LaIr2Zn2 in I4/mmm by DFT (PBEsol) -> volume 18.5 Å³ per atom